First-principles data

At the WC level, Sc$_{2}$AlRu$_{3}$ in P-3m1 (remark: doubtful: it includes the strain energy of another functional's geometry) shows an energy of mixing from ScRu and AlRu in the Pm-3m structure of 12.88 meV/atom.